{"compound": "Cd1 Ge2 O6 Zn1", "space_group": "C2/c", "method": "SevenNet-0 (machine-learned potential)", "Voigt–Reuss–Hill shear modulus [GPa]": 32.66, "Hill Young's modulus E_H [GPa]": 84.91, "ν (Hill average)": 0.300, "longitudinal wave velocity of the polycrystalline aggregate [km s⁻¹]": 4.742, "aggregate shear-wave velocity V_S [km s⁻¹]": 2.535, "Debye temperature from elastic wave velocities [K]": 352.4}
{"compound": "Ag1 Au4", "space_group": "I4/m", "method": "PET-MAD-S 1.6 (machine-learned potential)", "Voigt–Reuss–Hill shear modulus [GPa]": 23.94, "Hill Young's modulus E_H [GPa]": 67.18, "c11 [GPa]": 143.9, "c12 [GPa]": 100.4, "c13 [GPa]": 103.7, "c33 [GPa]": 136.8}
{"compound": "Ga5 Rh1 Zr3", "space_group": "P-62m", "method": "PET-OMat-S (machine-learned potential)", "Voigt–Reuss–Hill shear modulus [GPa]": 57.94, "Hill Young's modulus E_H [GPa]": 149.3, "c11 [GPa]": 171.7, "c12 [GPa]": 79.59, "c13 [GPa]": 95.55, "c33 [GPa]": 176.8}
{"compound": "Al8 Fe1 Mn1 Pd4", "space_group": "P2/m", "method": "PET-OMat-S (machine-learned potential)", "Voigt–Reuss–Hill shear modulus [GPa]": 57.59, "Hill Young's modulus E_H [GPa]": 150.7, "maximum zone-centre vibrational frequency of the computational cell [cm-1]": 337.2, "energy of mixing ΔE_mix (reference states: MnPd2Al4 and FePd2Al4, both in space group R-3m) [meV/atom]": 1.126, "ν (Hill average)": 0.308, "longitudinal wave velocity of the polycrystalline aggregate [km s⁻¹]": 5.921}
{"compound": "Cu2 Se1 Si1 Te2", "space_group": "Cmc2_1", "method": "PBEsol", "Voigt–Reuss–Hill shear modulus [GPa]": 26.85, "Hill Young's modulus E_H [GPa]": 70.74, "ν (Hill average)": 0.317, "longitudinal wave velocity of the polycrystalline aggregate [km s⁻¹]": 4.185, "aggregate shear-wave velocity V_S [km s⁻¹]": 2.165}
{"compound": "Co7 Fe2 Hf1 Zr2", "space_group": "C2", "method": "PET-OMat-S (machine-learned potential)", "Voigt–Reuss–Hill shear modulus [GPa]": 61.66, "Hill Young's modulus E_H [GPa]": 160.7, "maximum zone-centre vibrational frequency of the computational cell [cm-1]": 332.6, "energy of mixing ΔE_mix (reference states: HfZr2Co9 and HfZr2Fe9, both in space group R-3m) [meV/atom]": -2.133, "ν (Hill average)": 0.303, "longitudinal wave velocity of the polycrystalline aggregate [km s⁻¹]": 4.868}
{"compound": "ScTi3Co16Au4", "space_group": "P-43m", "method": "SevenNet-0 (machine-learned potential)", "Voigt–Reuss–Hill shear modulus [GPa]": 42.68, "Hill Young's modulus E_H [GPa]": 117.8, "maximum zone-centre vibrational frequency of the computational cell [cm-1]": 302.9, "energy of mixing ΔE_mix (reference states: TiCo4Au and ScCo4Au, both in space group F-43m) [meV/atom]": 0.769, "ν (Hill average)": 0.380, "longitudinal wave velocity of the polycrystalline aggregate [km s⁻¹]": 4.659}
{"compound": "Co2 Cu3 Ni4 Pt1", "space_group": "C2", "method": "EAM (force field)", "Voigt–Reuss–Hill shear modulus [GPa]": 70.67, "Hill Young's modulus E_H [GPa]": 186.8, "maximum zone-centre vibrational frequency of the computational cell [cm-1]": 303.5, "energy of mixing ΔE_mix (reference states: CoNi2Cu2 and CoNi2Pt2, both in space group Imm2) [meV/atom]": -18.54, "ν (Hill average)": 0.322, "longitudinal wave velocity of the polycrystalline aggregate [km s⁻¹]": 4.987}
{"compound": "Ag3 Ca3 Pd1 Sr1", "space_group": "Pmm2", "method": "MACE-MPA-0 (machine-learned potential)", "Voigt–Reuss–Hill shear modulus [GPa]": 16.38, "Hill Young's modulus E_H [GPa]": 42.08, "maximum zone-centre vibrational frequency of the computational cell [cm-1]": 168.6, "energy of mixing ΔE_mix (reference states: SrCa3Pd4 and SrCa3Ag4, both in space group P4/mmm) [meV/atom]": 2.157, "ν (Hill average)": 0.284, "longitudinal wave velocity of the polycrystalline aggregate [km s⁻¹]": 3.264}
{"compound": "Co8 V5", "space_group": "R-3m", "method": "MEAM (force field)", "Voigt–Reuss–Hill shear modulus [GPa]": 75.65, "Hill Young's modulus E_H [GPa]": 197.6, "c11 [GPa]": 292.4, "c12 [GPa]": 137.4, "c13 [GPa]": 109.9, "c33 [GPa]": 242.7}
{"compound": "Ac1 Cu1 O6 Te1", "space_group": "P312", "method": "MACE-MPA-0 (machine-learned potential)", "Voigt–Reuss–Hill shear modulus [GPa]": 39.94, "Hill Young's modulus E_H [GPa]": 107.0, "c11 [GPa]": 187.0, "c12 [GPa]": 97.94, "c13 [GPa]": 72.87, "c33 [GPa]": 153.8}
{"compound": "BaAgF5", "space_group": "P-1", "method": "PBEsol", "Voigt–Reuss–Hill shear modulus [GPa]": 14.04, "Hill Young's modulus E_H [GPa]": 35.17, "ν (Hill average)": 0.253, "longitudinal wave velocity of the polycrystalline aggregate [km s⁻¹]": 2.889, "aggregate shear-wave velocity V_S [km s⁻¹]": 1.663}
{"compound": "Al1 Ni1 Rh1 Y2", "space_group": "Imm2", "method": "PET-OMat-S (machine-learned potential)", "Voigt–Reuss–Hill shear modulus [GPa]": 32.75, "Hill Young's modulus E_H [GPa]": 88.23, "ν (Hill average)": 0.347, "longitudinal wave velocity of the polycrystalline aggregate [km s⁻¹]": 4.747, "aggregate shear-wave velocity V_S [km s⁻¹]": 2.296, "Debye temperature from elastic wave velocities [K]": 285.0}
{"compound": "Al1 Au6 Ba2 Mg1", "space_group": "R-3m", "method": "PET-OMat-S (machine-learned potential)", "Voigt–Reuss–Hill shear modulus [GPa]": 12.83, "Hill Young's modulus E_H [GPa]": 35.62, "c11 [GPa]": 82.74, "c12 [GPa]": 45.28, "c13 [GPa]": 39.57, "c33 [GPa]": 67.18}
{"compound": "CdHg4Se2Te3", "space_group": "I-4m2", "method": "MACE-MPA-0 (machine-learned potential)", "Voigt–Reuss–Hill shear modulus [GPa]": 13.35, "Hill Young's modulus E_H [GPa]": 35.75, "c11 [GPa]": 60.51, "c12 [GPa]": 19.27, "c13 [GPa]": 31.89, "c33 [GPa]": 46.03}
{"compound": "Ag2 Cd1 Se1 Si1 Te3", "space_group": "Cm", "method": "PBEsol", "Voigt–Reuss–Hill shear modulus [GPa]": 14.89, "Hill Young's modulus E_H [GPa]": 40.50, "ν (Hill average)": 0.360, "longitudinal wave velocity of the polycrystalline aggregate [km s⁻¹]": 3.410, "aggregate shear-wave velocity V_S [km s⁻¹]": 1.595}
{"compound": "Co1 Ni2 Pt2 Si4", "space_group": "P3m1", "method": "PET-OMat-S (machine-learned potential)", "Voigt–Reuss–Hill shear modulus [GPa]": 13.88, "Hill Young's modulus E_H [GPa]": 40.28, "c11 [GPa]": 183.2, "c12 [GPa]": 120.3, "c13 [GPa]": 104.8, "c33 [GPa]": 221.1}
{"compound": "Ag5 Ni1 Pt3", "space_group": "Imm2", "method": "SevenNet-l3i5 (machine-learned potential)", "Voigt–Reuss–Hill shear modulus [GPa]": 30.55, "Hill Young's modulus E_H [GPa]": 84.90, "maximum zone-centre vibrational frequency of the computational cell [cm-1]": 168.4, "energy of mixing ΔE_mix (reference states: Ni4Ag5 and Pt4Ag5, both in space group I4/mmm) [meV/atom]": -30.86, "ν (Hill average)": 0.390, "longitudinal wave velocity of the polycrystalline aggregate [km s⁻¹]": 3.577}
{"compound": "Co2 Mn4 Pd2 Pt1", "space_group": "C2/m", "method": "MACE-MPA-0 (machine-learned potential)", "Voigt–Reuss–Hill shear modulus [GPa]": 61.39, "Hill Young's modulus E_H [GPa]": 158.2, "maximum zone-centre vibrational frequency of the computational cell [cm-1]": 215.3, "energy of mixing ΔE_mix (reference states: Co2Pd3Mn4 and Co2Pt3Mn4, both in space group C2/m) [meV/atom]": -6.157, "ν (Hill average)": 0.289, "longitudinal wave velocity of the polycrystalline aggregate [km s⁻¹]": 4.558}
{"compound": "Co1 Pd1 Sb4", "space_group": "P2_1/c", "method": "MACE-MPA-0 (machine-learned potential)", "Voigt–Reuss–Hill shear modulus [GPa]": 35.05, "Hill Young's modulus E_H [GPa]": 92.83, "maximum zone-centre vibrational frequency of the computational cell [cm-1]": 246.4, "ν (Hill average)": 0.324, "longitudinal wave velocity of the polycrystalline aggregate [km s⁻¹]": 4.031, "aggregate shear-wave velocity V_S [km s⁻¹]": 2.055}
{"compound": "Ga2 Hf6 Ni1", "space_group": "P-62m", "method": "PET-OMat-S (machine-learned potential)", "Voigt–Reuss–Hill shear modulus [GPa]": 50.75, "Hill Young's modulus E_H [GPa]": 132.7, "c11 [GPa]": 184.6, "c12 [GPa]": 76.86, "c13 [GPa]": 95.52, "c33 [GPa]": 133.2}
{"compound": "Cr3 Nb2 Ta2", "space_group": "P3m1", "method": "PET-OMat-S (machine-learned potential)", "Voigt–Reuss–Hill shear modulus [GPa]": 81.91, "Hill Young's modulus E_H [GPa]": 218.0, "maximum zone-centre vibrational frequency of the computational cell [cm-1]": 308.7, "energy of mixing ΔE_mix (reference states: Ta4Cr3 and Nb4Cr3, both in space group P6/mmm) [meV/atom]": 0.023, "ν (Hill average)": 0.331, "longitudinal wave velocity of the polycrystalline aggregate [km s⁻¹]": 5.497}
{"compound": "Ga1 Li1 Se4 Zn2", "space_group": "I-42m", "method": "MACE-MPA-0 (machine-learned potential)", "Voigt–Reuss–Hill shear modulus [GPa]": 22.45, "Hill Young's modulus E_H [GPa]": 57.99, "c11 [GPa]": 62.90, "c12 [GPa]": 34.97, "c13 [GPa]": 38.69, "c33 [GPa]": 67.77}
{"compound": "Ca1 Cu2 O4", "space_group": "Pmna", "method": "SevenNet-0+D3(BJ) (machine-learned potential)", "Voigt–Reuss–Hill shear modulus [GPa]": 29.02, "Hill Young's modulus E_H [GPa]": 77.57, "ν (Hill average)": 0.337}
{"compound": "Mg3CdTa2Pd18", "space_group": "I4mm", "method": "MACE-MPA-0 (machine-learned potential)", "Voigt–Reuss–Hill shear modulus [GPa]": 58.97, "Hill Young's modulus E_H [GPa]": 155.3, "maximum zone-centre vibrational frequency of the computational cell [cm-1]": 242.6, "energy of mixing ΔE_mix (reference states: Mg2TaPd9 and Cd2TaPd9, both in space group P4/mmm) [meV/atom]": 0.688, "ν (Hill average)": 0.317, "longitudinal wave velocity of the polycrystalline aggregate [km s⁻¹]": 4.529}
{"compound": "Ag1 Au2 Rh1 Sc4", "space_group": "R-3m", "method": "SevenNet-0 (machine-learned potential)", "Voigt–Reuss–Hill shear modulus [GPa]": 11.30, "Hill Young's modulus E_H [GPa]": 32.60, "c11 [GPa]": 120.7, "c12 [GPa]": 91.36, "c13 [GPa]": 81.12, "c33 [GPa]": 104.2}
{"compound": "C1 Mo6 N7 Nb2", "space_group": "P3m1", "method": "PET-OMat-S (machine-learned potential)", "Voigt–Reuss–Hill shear modulus [GPa]": 219.0, "Hill Young's modulus E_H [GPa]": 541.2, "c11 [GPa]": 581.7, "c12 [GPa]": 208.7, "c13 [GPa]": 186.2, "c33 [GPa]": 763.2}
{"compound": "Ag5 Au7", "space_group": "C2/m", "method": "PET-OMAD-S (machine-learned potential)", "Voigt–Reuss–Hill shear modulus [GPa]": 32.25, "Hill Young's modulus E_H [GPa]": 89.64, "ν (Hill average)": 0.390, "longitudinal wave velocity of the polycrystalline aggregate [km s⁻¹]": 3.365, "aggregate shear-wave velocity V_S [km s⁻¹]": 1.429, "Debye temperature from elastic wave velocities [K]": 187.8}
{"compound": "Zr4CoAg", "space_group": "P4/mcc", "method": "EAM (force field)", "Voigt–Reuss–Hill shear modulus [GPa]": 22.93, "Hill Young's modulus E_H [GPa]": 64.37, "c11 [GPa]": 128.7, "c12 [GPa]": 118.0, "c13 [GPa]": 89.37, "c33 [GPa]": 153.7}
{"compound": "Mo4 Nb3 W4", "space_group": "C2/m", "method": "PET-OMat-S (machine-learned potential)", "Voigt–Reuss–Hill shear modulus [GPa]": 96.65, "Hill Young's modulus E_H [GPa]": 256.4, "ν (Hill average)": 0.326, "longitudinal wave velocity of the polycrystalline aggregate [km s⁻¹]": 5.418, "aggregate shear-wave velocity V_S [km s⁻¹]": 2.751, "Debye temperature from elastic wave velocities [K]": 360.4}
{"compound": "Al5 Co4 Ir1", "space_group": "Cmmm", "method": "PET-OMat-S (machine-learned potential)", "Voigt–Reuss–Hill shear modulus [GPa]": 100.4, "Hill Young's modulus E_H [GPa]": 254.8, "ν (Hill average)": 0.269, "longitudinal wave velocity of the polycrystalline aggregate [km s⁻¹]": 6.411, "aggregate shear-wave velocity V_S [km s⁻¹]": 3.605, "Debye temperature from elastic wave velocities [K]": 520.2}
{"compound": "Cu2 Mo1 Pt3", "space_group": "P4/mmm", "method": "EAM (force field)", "Voigt–Reuss–Hill shear modulus [GPa]": 48.13, "Hill Young's modulus E_H [GPa]": 133.4, "c11 [GPa]": 297.4, "c12 [GPa]": 123.7, "c13 [GPa]": 177.3, "c33 [GPa]": 207.7}